Q: What does r²SCAN give for Fe3Rh4Si (iron rhodium silicide) (I4/mmm, #139)?
A: The density of states at the Fermi level is 0.48 per eV per atom.

Task: estimate the r²SCAN result for ZrTaMn2Ir2Al2 (P-4m2).
Answer: plasma energy 2.58 eV, root-mean-square Fermi velocity 2.67 ×10⁵ m/s, electrical resistivity times electron MFP 20.7 ×10⁻¹⁶ Ω m², minimum unscreened plasma frequency 2.51 eV, maximum plasma energy ħω_p 2.71 eV and ρλ product along the best axis 18.4 ×10⁻¹⁶ Ω m²